anatase TiO2(001) surface hydroxylated with 4.7 singly coordinated (terminal) OH per nm², reaction O-H* + Hf(NMe2)4 → O-Hf(NMe2)3* + HNMe2 (first ligand exchange), 1.28 nm² cell by rev-vdW-DF2//r²SCAN+rVV10 (remark: not checked against measurements) -> net reaction energy including product desorption, from separated reactants to separated products -1.54 eV, energy of the adsorbed products relative to the separated reactants, before desorption -2.01 eV, energy of desorption of the gaseous product 0.47 eV
Al(C2H5)3Cl* → Al(C2H5)2Cl* + C2H5* on the Al-terminated γ-TiAl (110) surface by rev-vdW-DF2 (remark: this method puts whole depositions too far uphill) -> reaction energy with each species adsorbed separately -0.45 eV